Simulation summary

Compound; Case; Theory; Remark; Result
reconstructed amorphous Al2O3 with OH, plus 3.6 HF per nm²; recoil ejection of AlF from the surface, kick along the outward normal to the group AlF as a whole with ligands that it shared with its neighbours, which has 5 Al-O and 1 F-Al bonds to the surface and whose Al lies 3.63 Å below the highest atom, 1.11 nm² cell at 0 K, one trajectory after a recoil of 24.94 eV, the departing fragment being the kicked atoms with any ligands that hung on them, less any that have broken away; r2SCAN molecular dynamics; a learned potential made the glass; "force pulling the departing fragment back (at 5.34 fs) 7.83 eV/Å; force pulling the departing fragment back (at 11.06 fs) 7.81 eV/Å; force pulling the departing fragment back (at 17.29 fs) 6.11 eV/Å; force pulling the departing fragment back (at 24.1 fs) 5.88 eV/Å; force pulling the departing fragment back (at 31.44 fs) 6.17 eV/Å; force pulling the departing fragment back (at 40.92 fs) 6.33 eV/Å"
(111) surface of aluminum, initially bare, with 14.5 chlorine atoms added per square nanometer; recoil ejection of Cl from the surface, kick along the outward normal to the Cl atom, which has 1 Cl-Al bond to the surface and is outermost, 0.83 nm² cell at 0 K, one trajectory after a recoil of 4.307 eV, the departing fragment being the kicked atoms with any ligands that hung on them, less any that have broken away; r2SCAN molecular dynamics; -; "force pulling the departing fragment back (at 10.69 fs) 2.38 eV/Å; force pulling the departing fragment back (at 23.99 fs) 2.78 eV/Å; force pulling the departing fragment back (at 41.52 fs) 2.95 eV/Å; force pulling the departing fragment back (at 165.02 fs) -0.73 eV/Å; force pulling the departing fragment back (at 212.95 fs) -4.65 eV/Å; force pulling the departing fragment back (at 229.14 fs) 1.21 eV/Å"
H-terminated Si(111) (one H per surface Si) after addition of 2.6 HCl per nm²; recoil ejection of Si from the surface, kick along the outward normal to the Si atom and not to its ligands, which has 1 Si-Si and 3 Si-Cl bonds to the surface or its ligands and lies 0.82 Å below the highest atom, 1.15 nm² cell at 0 K, one trajectory after a recoil of 4.707 eV, the departing fragment being the kicked atoms with any ligands that hung on them, less any that have broken away; r2SCAN molecular dynamics; -; force pulling the departing fragment back (at 49.21 fs) -0.03 eV/Å
amorphous SiO2 with 2.1 OSiMe3 and 2.1 OH groups per nm²; recoil ejection of Si(OH)2 from the surface, kick along the outward normal to the group Si(OH)2 as a whole, which has 2 Si-O bonds to the surface and whose Si lies 4.83 Å below the highest atom, 1.45 nm² cell at 0 K, one trajectory after a recoil of 17.43 eV, the departing fragment being the kicked atoms with any ligands that hung on them, less any that have broken away; r2SCAN molecular dynamics; "may be off, as the trajectory didn't conserve energy well; a learned potential made the glass"; "force pulling the departing fragment back (at 7.37 fs) 6.29 eV/Å; force pulling the departing fragment back (at 14.98 fs) 7.95 eV/Å; force pulling the departing fragment back (at 24.79 fs) 7.89 eV/Å; force pulling the departing fragment back (at 35.83 fs) 1.88 eV/Å; force pulling the departing fragment back (at 49.29 fs) 3.70 eV/Å; force pulling the departing fragment back (at 65.87 fs) 1.52 eV/Å"
m-HfO2(-111) bearing 2.3 nm⁻² terminal and 2.3 nm⁻² bridging OH, then with F substituted for OH at 3.1 nm⁻²; recoil ejection of Hf from the surface, kick along the outward normal to the Hf atom, which has 6 Hf-O and 1 Hf-F bonds to the surface and lies 2.01 Å below the highest atom, 1.31 nm² cell at 0 K, one trajectory after a recoil of 24.01 eV, the departing fragment being the kicked atoms with any ligands that hung on them, less any that have broken away; r2SCAN molecular dynamics; -; "force pulling the departing fragment back (at 10.3 fs) 6.52 eV/Å; force pulling the departing fragment back (at 20.8 fs) 8.09 eV/Å; force pulling the departing fragment back (at 32.8 fs) 8.13 eV/Å; force pulling the departing fragment back (at 46.3 fs) 8.37 eV/Å; force pulling the departing fragment back (at 64.3 fs) 6.57 eV/Å; force pulling the departing fragment back (at 86.8 fs) 8.33 eV/Å"